{"compound": "wurtzite gallium mononitride", "space_group": "P6₃mc", "system": "Ga-site B neighboring Ga-site Mn (B_Ga–Mn_Ga), charge +1, spin 3/2, about C1 symmetry, nucleus: Ga with 4 N at 1.93 to 2.01 Å, 3.24 Å from the atom with the most spin", "method": "r²SCAN on HSE06 geometries", "remark": "the isotropic part lacks core polarization; in a test radical the isotropic part was over 25% off the all-electron value", "isotropic hf interaction constant a of ⁶⁹Ga [MHz]": 24.7, "dipolar hyperfine coupling T(⁶⁹Ga) (A∥ = A_iso + 2T) [MHz]": 1.81}